DFT results

According to r2SCAN, a neutral Mn-on-Co antisite defect (Mn_Co) (site 1 of 2) in Al4Co3Mn (P4/mmm, #123) (32-site supercell, all Δμ = 0 relative to the elemental phases) (remark: doubtful) has a formation energy E_f of 0.88 eV.
According to LDA, a neutral vacancy on the Ir sublattice (V_Ir) (next to 8 Ir and 5 Si) in CoIr3Si2 (Pmc2_1, #26) (24-site supercell, all Δμ = 0 relative to the elemental phases) (remark: doubtful: it includes the strain energy of another functional's geometry) has a formation energy E_f of 1.70 eV.
According to r2SCAN, a neutral Be vacancy in KBe4As3 (P4/mmm) (32-atom cell, from the pure elements) (remark: doubtful) has a formation energy E_f of 1.02 eV.
At the r2SCAN level, a neutral vacancy on the Cu sublattice (V_Cu) in CuPtSrAs2 (P4/nmm, #129) (30-site supercell, all Δμ = 0 relative to the elemental phases) shows a formation energy E_f of 0.32 eV.
At the LDA level, a neutral S interstitial (S_i) in Mg2OS (Pmmn, #59) (32-site supercell, all Δμ = 0 relative to the elemental phases) (remark: doubtful: it includes the strain energy of another functional's geometry) shows a formation energy E_f of 1.86 eV.
At the PET-MAD-S 1.6 (machine-learned potential) level, a neutral vacancy on the Rh sublattice (V_Rh) in CuRh3Y2 (R-3m, #166) (24-site supercell, all Δμ = 0 relative to the elemental phases) shows a formation energy E_f of 2.56 eV.
At the SevenNet-0 (machine-learned potential) level, a neutral vacancy on the Ga sublattice (V_Ga) in GaZr3O (Cmcm, #63) (30-site supercell, all Δμ = 0 relative to the elemental phases) shows a formation energy E_f of 2.41 eV.
According to PET-MAD-S 1.6 (machine-learned potential), a neutral vacancy on the Au sublattice (V_Au) (site 3 of 4) in Al3Au8La3 (P-1, #2) (28-site supercell, all Δμ = 0 relative to the elemental phases) has a formation energy E_f of 1.53 eV.
According to HSE06, a neutral vacancy on the S sublattice (v_S) (next to 2 Mo and 1 V) in MoReV2S8 (Pmm2, #25) (24-site supercell, all Δμ = 0 relative to the elemental phases) (remark: doubtful: it includes the strain energy of another functional's geometry) has a formation energy E_f of 2.43 eV.
According to optB88-vdW, a neutral vacancy on the Ir sublattice (v_Ir) in Ir2WV (P4/mmm, #123) (32-site supercell, all Δμ = 0 relative to the elemental phases) (remark: doubtful: it includes the strain energy of another functional's geometry) has a formation energy E_f of 3.31 eV.
At the LDA level, a neutral vacancy on the Se sublattice (V_Se) (site 2 of 5) in Ga6Se5S (P3m1, #156) (36-site supercell, all Δμ = 0 relative to the elemental phases) (remark: doubtful: it includes the strain energy of another functional's geometry) shows a formation energy E_f of 2.93 eV.
According to r2SCAN, a neutral Te-on-Cd antisite defect (Te_Cd) (next to 1 S and 3 Te) in Zn2Cd2STe3 (Pm, #6) (32-site supercell, all Δμ = 0 relative to the elemental phases) has a formation energy E_f of 3.10 eV.
According to PBEsol, a neutral S interstitial in RbAlS2 (C2) (32-atom cell, from the pure elements) (remark: doubtful: the cell, or its vacuum, may be too small for this result) has a formation energy E_f of 0.17 eV.
According to r2SCAN, a neutral vacancy on the Cd sublattice (V_Cd) (site 1 of 3) in ZnCd5Se5Te (P3, #143) (36-site supercell, all Δμ = 0 relative to the elemental phases) has a formation energy E_f of 3.42 eV.
At the rev-vdW-DF2 level, a neutral vacancy on the Ge sublattice (V_Ge) (site 3 of 6) in ordered Ge0.6Si0.4 (Imm2, #44) (30-atom host supercell, Ge-rich regime) (remark: doubtful: it includes the strain energy of another functional's geometry) shows a formation energy E_f of 2.58 eV.
According to HSE06, a neutral vacancy on the Pd sublattice (V_Pd) in Ga3PdSr3 (P-1, #2) (28-site supercell, all Δμ = 0 relative to the elemental phases) (remark: doubtful: it includes the strain energy of another functional's geometry) has a formation energy E_f of 2.23 eV.
According to r2SCAN, a neutral vacancy on the Mo sublattice (V_Mo) (site 2 of 2) in Mo3Rb2As3 (P-6m2, #187) (32-site supercell, all Δμ = 0 relative to the elemental phases) has a formation energy E_f of 2.01 eV.
At the HSE06 level, a neutral vacancy on the Sc sublattice (V_Sc) in Bi2Sc2Sr2S (I4/mmm, #139) (35-site supercell, all Δμ = 0 relative to the elemental phases) (remark: doubtful: it includes the strain energy of another functional's geometry) shows a formation energy E_f of -0.41 eV.
At the PET-MAD-S 1.6+D3(BJ) (machine-learned potential) level, a neutral vacancy on the Se sublattice (V_Se) (site 1 of 3) in GaInSeTe (P3m1, #156) (36-site supercell, all Δμ = 0 relative to the elemental phases) shows a formation energy E_f of 2.83 eV.
At the r2SCAN level, a neutral N interstitial (N_i) in AlWN2 (P3m1, #156) (32-site supercell, all Δμ = 0 relative to the elemental phases) shows a formation energy E_f of 1.25 eV.
At the PBEsol level, a neutral Ti-on-Pd antisite defect (Ti_Pd) in Cu2PdTi2 (P4/nmm, #129) (40-site supercell, all Δμ = 0 relative to the elemental phases) shows a formation energy E_f of 1.92 eV.
At the PBEsol level, a neutral Pt-on-Fe antisite defect (Pt_Fe) (next to 6 Co and 6 Fe) in PtCo2Fe2 (R3m, #160) (35-site supercell, all Δμ = 0 relative to the elemental phases) shows a formation energy E_f of -0.65 eV.
At the optPBE-vdW level, a neutral vacancy on the Fe sublattice (V_Fe) (next to 4 Fe, 6 Ni and 2 Pt) in Ni5PtFe6 (Cmmm, #65) (36-site supercell, all Δμ = 0 relative to the elemental phases) (remark: doubtful: it includes the strain energy of another functional's geometry) shows a formation energy E_f of 1.52 eV.
At the r2SCAN level, a neutral vacancy on the Cs sublattice (V_Cs) (16-fold site) in In3Cs (F222, #22) (24-atom host supercell, In-rich regime) shows a formation energy E_f of 0.18 eV.